Crystal, Space group, System, Method, Remark, Result
monoclinic Zn2(O2)F4, C2/m, -, r²SCAN+rVV10, -, average phonon frequency of the Zn atoms 183 cm^-1; average phonon frequency of the O atoms 333 cm^-1; average phonon frequency of the F atoms 303 cm^-1
monoclinic LiEuAsS3, P2_1/c, -, PBEsol+U, without LO-TO splitting, ω_max(Γ) 391 cm^-1
Ba2GaSnP, P21/m, holes, r²SCAN with spin–orbit coupling, "The undoped crystal's own electrons and holes change the coefficient by 10 μV/K or more up to 10¹⁹ per cm³ at 300 K, up to 10²⁰ at 600 K and up to 10²⁰ at 900 K, and the second set's often at heavier doping and lower temperature too. Those values hang on the gap, and on giving electrons and holes the same relaxation time. r2SCAN usually makes a gap too narrow. HSE06 gives these bands a gap of 0.25 eV", "max. power factor/τ (Seebeck magnitude ≥ 100 μV/K, T = 300 K) 5.2 ×10¹⁰ W/(m K² s); max. power factor/τ (Seebeck magnitude ≥ 100 μV/K, T = 600 K) 12 ×10¹⁰ W/(m K² s)"
Na2Pt(OH)6, P-3, electrons, HSE06 with spin–orbit coupling, -, thermopower at 300 K for a doping level of 1e+18 cm⁻³ -656 μV K⁻¹; thermopower at 300 K for a doping level of 1e+19 cm⁻³ -458 μV K⁻¹; thermopower at 300 K for a doping level of 1e+20 cm⁻³ -263 μV K⁻¹; thermopower at 300 K for a doping level of 1e+21 cm⁻³ -90 μV K⁻¹